{"compound": "SnS-type SnGeSSe monolayer with Ge and Se on top and Sn and S on the bottom", "system": "with the polar displacement along the diagonal, on its own relaxed lattice", "method": "r²SCAN", "remark": "not checked against measurements", "energy relative to the polar form [meV per 4-atom cell]": 75.39}
{"compound": "wurtzite AlN", "space_group": "P63mc", "system": "Sn on Al's site, charge 0, spin 1/2, about Cs symmetry, nucleus: N with 4 Al at 1.89 to 1.90 Å, 3.49 Å from the atom with the most spin", "method": "DD-PBE0 on HSE06 geometries", "remark": "this charge is never the stable one", "isotropic ¹⁴N hyperfine coupling a [MHz]": 7.11, "axial ¹⁴N hyperfine coupling b (A∥ = a + 2b) [MHz]": 0.51, "quadrupole coupling eQVzz/h of ¹⁴N [MHz]": -0.08, "net spin on the atom (in its Voronoi cell) [electrons]": 0.015}
{"compound": "reaction HN(CH3)2* → N(CH3)2* + H* on Al-terminated γ-TiAl(110) precovered with 8.8 C per nm²", "system": "simulation cell of 1.37 nm² in the surface plane", "method": "optB88-vdW//rev-vdW-DF2", "remark": "the same calculation in rev-vdW-DF2 missed its lab check on clean surfaces' barriers; the layer has a lower arrangement that the search missed; the surface itself rearranges; counts from the reactant's rearranged layer; may include a further rebuilding of the surface; the layer is metastable; any barrier to entering the layer is left out", "energy of the transition state relative to the gas-phase reactant [eV]": -1.32}
{"compound": "gaseous TaHF4", "system": "name: tetrafluorohydridotantalum", "method": "binary-encounter-Bethe (BEB) theory on G0W0 levels//ωB97X-D3(BJ)", "remark": "not checked against measurements", "total electron-impact ionization cross section at 200 eV [Å²]": 8.04, "total electron-impact ionization cross section at 500 eV [Å²]": 5.30, "total electron-impact ionization cross section at 1000 eV [Å²]": 3.37}
{"compound": "hydroxylated α-cristobalite SiO2(101) (single silanols, 4.9 OH/nm²)", "system": "reaction Ga-O-H* + Sn(NMe2)4 → Ga-O-Sn(NMe2)3* + HNMe2 (next cycle's ligand exchange; following O-H* + GaMe3 → O-GaMe2* + CH4 and then O-GaMe2* + H2O → O-GaMe(OH)* + CH4 and then O-GaMe(OH)* + H2O → O-Ga(OH)2* + CH4; the grafted Ga is bonded to one O and one OH of the surface), periodic cell with a 1.63 nm² cross section", "method": "r2SCAN+rVV10", "remark": "not checked against measurements; includes a rearrangement of the surface; the starting surface has a lower form", "adsorption energy before reaction (negative if bound) [eV]": -2.04}
{"compound": "amorphous mixed oxide of indium, gallium and zinc in the atomic proportions 2:1:2", "system": "O atom (bonded to 1 In, 1 Ga and 2 Zn; 3.71 Å from the defect) at an O vacancy holding one H (charge +1; as H on metal; the missing O was bonded to 2 In and 1 Zn; nearest metals In at 2.0 Å, Zn at 2.1 Å, In at 2.1 Å, Zn at 2.9 Å and Ga at 3.6 Å)", "method": "r²SCAN", "remark": "not checked against measurements; a learned potential made the glass; without the cell's charged background, about 0.2 eV higher per unit of positive charge; with the core hole its sign may differ", "initial-state O 1s binding-energy shift (relative to its element's mean in the defect-free film) [eV]": 0.37, "initial-state O 1s binding-energy shift (relative to the same atom without the defect) [eV]": 0.07}
{"compound": "isolated Mg adatom on fully H-terminated diamond(111), one H per top C atom", "method": "HSE06+D3(BJ)//r2SCAN+rVV10", "remark": "the same calculation in r2SCAN+rVV10 missed its lab check on metal adatoms", "adsorption energy from the free atom (negative if bound) [eV]": -0.247}
{"compound": "cubic Sc2O3", "space_group": "Ia-3, cubic", "system": "cerium substituting for scandium, lattice site of multiplicity 8 and Wyckoff letter a, bonded to 6 O, bond lengths averaging 2.12 Å", "method": "r2SCAN with HSE06 band edges", "remark": "not checked against measurements", "zero phonon line (hole capture at charge 0) [eV]": 3.53, "relaxation energy (hole capture at charge 0) [eV]": 0.88, "mean phonon energy (hole capture at charge 0) [meV]": 72, "lower bound on the Huang Rhys factor (hole capture at charge 0)": 12.2, "classical barrier to nonradiative capture (hole capture at charge 0) [eV]": 2.01, "emission width at 300 K (hole capture at charge 0) [eV]": 0.63}
{"compound": "reaction Rh(EtCp)(cod)* + O* → Rh(cyclo[CCH2CH2CHCHCH2CH2CH])(EtCp)* + OH* on Rh(211)", "system": "cod: 1,5-cyclooctadiene", "method": "harmonic transition-state theory on optB88-vdW//rev-vdW-DF2", "remark": "the same calculation in rev-vdW-DF2 missed its lab check on barriers; an adsorbate's ring lies on the surface, and has nearly left its metal", "log10 of the forward rate constant in s⁻¹ (200 °C, per site at unit coverages)": 5.4, "log10 of the forward rate constant in s⁻¹ (300 °C, per site at unit coverages)": 6.7, "log10 of the forward rate constant in s⁻¹ (400 °C, per site at unit coverages)": 7.7, "log10 of the backward rate constant in s⁻¹ (300 °C, per site at unit coverages)": 0.9}
{"compound": "reaction Ru(Me-amd)2(CO)2(g) → Ru(s) + 2 CH3CHNCH3(g) + CH2NH(g) + HCN(g) + 2 CO(g)", "system": "Me-amd: N,N'-dimethylacetamidinate", "method": "ωB97M-V with measured sublimation enthalpies", "remark": "this method missed its lab check", "reaction enthalpy at 298 K [eV]": 3.08}
{"compound": "process that consumes TiF4(g) and 6 SiH3Cl(g) to deposit TiSi2(s) and evolve SiF4(g), 3 SiCl2(g) and 9 H2(g)", "method": "RPBE//rev-vdW-DF2", "remark": "this method missed its lab check, putting depositions too far uphill", "electronic reaction energy [eV]": 3.34, "reaction free energy with each gas at 1 bar (200 °C) [eV]": -0.17, "reaction free energy with each gas at 1 bar (300 °C) [eV]": -0.81, "reaction free energy with each gas at 1 bar (400 °C) [eV]": -1.47}
{"compound": "β-phase Si3N4(0001) at coverages of 6.0 NH2 nm⁻² and 6.0 NH nm⁻²", "system": "reaction N-H* + SiMe2Cl2 → N-SiMe2Cl* + HCl (first ligand exchange), periodic cell with a 1.50 nm² cross section", "method": "rev-vdW-DF2//r2SCAN+rVV10", "remark": "r2SCAN+rVV10 missed its lab check on barriers; other bonds change too", "reverse barrier (from the adsorbed products) [eV]": 1.21, "overall barrier (largest rise from any state to a later one, desorption included) [eV]": 1.01}
{"compound": "a-Ga-Zn-O (cation ratio Ga:Zn = 2:1)", "system": "O atom (bonded to 1 Ga and 2 Zn; to 1 Ga and 3 Zn without the defect; 3.05 Å from the defect) at an O vacancy holding one H (charge -1; as H on metal; the missing O was bonded to 2 Ga and 2 Zn; nearest metals Ga at 1.6 Å, Ga at 2.1 Å, Zn at 2.4 Å, Zn at 3.3 Å and Zn at 3.4 Å)", "method": "r²SCAN", "remark": "such values missed their lab check; a learned potential made the glass; metals trap two of the electrons; includes a lasting rearrangement of the glass", "quadrupole coupling C_Q of ¹⁷O [MHz]": 4.08, "field-gradient asymmetry η": 0.55}
{"compound": "a-In-Ga-O (cation ratio In:Ga = 1:5)", "system": "O atom (bonded to 1 In and 2 Ga; 2.31 Å from the defect) at an O vacancy (charge +2; the missing O was bonded to 1 In and 2 Ga; nearest metals Ga at 1.7 Å, Ga at 2.3 Å, In at 2.5 Å, Ga at 3.0 Å and Ga at 3.2 Å)", "method": "LAK on r2SCAN geometries", "remark": "such values missed their lab check; a learned potential made the glass", "quadrupole coupling C_Q of ¹⁷O [MHz]": 4.75}
{"compound": "buckled-dimer Si0.5Ge0.5(100)p(2×2) surface without adsorbates", "system": "Cl atom (in ClH2Si; bonded to Si) of reacted SiH2Cl2 (split into ClH2Si (on Ge) and Cl (on Si)), surface concentration Γ = 0.82 nm⁻²", "method": "PBEsol ΔSCF on r2SCAN+rVV10 geometries", "remark": "not checked against measurements; one random arrangement of the alloy; other products may be lower", "core-level Cl 2p3/2 binding-energy shift (relative to Cl bonded to Si in gaseous SiH2Cl2) [eV]": -1.98}
{"compound": "reactant complex for gas-phase abstraction from Ga(CH3)3 by atomic oxygen to give Ga(CH2)(CH3)2 and OH", "system": "on the triplet surface", "method": "ωB97M-V//ωB97X-D3(BJ)", "remark": "not checked against measurements", "enthalpy at 298 K relative to the separated reactants [kJ/mol]": -110.5}
{"compound": "GaN, layered hexagonal, buckling suppressed by constraint, cation-site dopants Be (4.17%) and Zr (4.17%)", "system": "0 GPa, Ga44Be2Zr2N48 quasirandom supercell, single configuration", "method": "r²SCAN", "remark": "not checked against measurements", "lattice constant a [Å]": 3.299, "lattice constant c [Å]": 4.780}
{"compound": "MFM capacitor at V = 0 (film: Pca21 Hf0.5Zr0.5O2 (001), both electrodes: TaN (111) with Ta termination)", "system": "8 cation planes thick, ordered alloy, rock-salt TaN strained to fit the film, abrupt single-domain model, polarization counted from cubic fluorite, with 1/2 O removed and 1/2 F added for each outermost cation at its top interface", "method": "LDA on r2SCAN+rVV10 geometries", "remark": "not checked against measurements; an electrode reconstructed", "difference between the polarities in the two interfaces' mean electron barrier (polarized up minus down) [eV]": -0.25, "energy difference between the polarities (polarized up minus down) [J/m²]": -0.20}
{"compound": "amorphous In-Ga-Zn oxide (In:Ga:Zn = 1:4:1)", "system": "Ga atom (bonded to 4 O; 3.08 Å from the defect) at interstitial H (charge -1; as H on metal; nearest metals Zn at 1.7 Å, Zn at 1.7 Å, Ga at 2.6 Å, Ga at 3.1 Å and In at 3.3 Å)", "method": "LAK on r2SCAN geometries", "remark": "such values missed their lab check; a learned potential made the glass; usually not the lowest form at this charge", "quadrupole coupling C_Q of ⁷¹Ga [MHz]": 17.7}
{"compound": "amorphous In-Ga oxide (In:Ga = 3:1)", "system": "O atom (bonded to 3 In at 2.06 to 2.14 Å), defect-free, quenched sample 8", "method": "r2SCAN with semicore states", "remark": "such values missed their lab check; a learned potential made the glass", "quadrupole coupling C_Q of ¹⁷O [MHz]": 4.75}
{"compound": "gallium nitride GaN", "system": "defect pair of zinc substituting for gallium and aluminum substituting for gallium, charge 0, spin 1/2, about C1 symmetry, nucleus: Ga with 4 N at 1.93 to 1.96 Å, 1.95 Å from the atom with the most spin, the 2nd highest in isotropic coupling's size of 3 such", "method": "PBEsol on HSE06 geometries", "quadrupole coupling eQVzz/h of ⁶⁹Ga [MHz]": 10.0, "net spin on the atom (in its Voronoi cell) [electrons]": -0.001}
{"compound": "intermetallic Cu3Sn", "space_group": "Pmmn, orthorhombic", "system": "D0a, b < c < a, uniaxial tension along [001], other stresses relaxed", "method": "r²SCAN", "volume change (at 1% tensile strain) [%]": 0.3, "volume change (at 2.5% tensile strain) [%]": 0.8, "volume change (at 5% tensile strain) [%]": 1.7, "volume change (at 7.5% tensile strain) [%]": 2.7, "volume change (at 10% tensile strain) [%]": 3.7, "volume change (at 12.5% tensile strain) [%]": 4.5}
{"compound": "TaN", "space_group": "P-6m2", "system": "cleavage through a sheet of Al on Ta sites in the (10-10) plane, WC-type structure, 2.95 Al per nm² or 1 per 4 primitive cells of the plane, neutral cell, cut between atomic planes 1.70 Å apart, with N outermost on one side and Ta on the other", "method": "r²SCAN", "remark": "not checked against measurements; r2SCAN probably overstates the clean faces' magnetism; the clean faces are a reconstruction, which may need heat to form", "change in the relaxed work of separation per Al atom (its segregation energy from the crystal to the new surface, negative if it embrittles) [eV]": -1.44, "relative change in the relaxed work of separation (from the pure crystal's) [%]": -16.4, "relaxed work of separation (both faces together) [J/m²]": 3.49}
{"compound": "amorphous Ta2O5 surface at a coverage of 4.7 OH per nm²", "system": "O atom (in C6H17HfN2O; bonded to H and Hf; accepting 2 H bonds from O) of the adsorbed product of the step O-Hf(NEtMe)3* + H2O → O-Hf(NEtMe)2(OH)* + HNEtMe (earlier: Hf(NEtMe)4 binds at O-H and loses NEtMe as HNEtMe), surface concentration Γ = 0.79 nm⁻²", "method": "HSE06 ΔSCF on r2SCAN+rVV10 geometries", "remark": "its lab check passed, but had no case like this; one small patch, and a learned potential made the glass; the surface is metastable, as it has a lower form; the product may have lower forms", "core-level O 1s binding energy (from the vacuum level of the adsorbate-free surface, calibrated to one measured line) [eV]": 536.14, "core-level O 1s binding-energy shift (relative to the substrate's own line) [eV]": 0.83}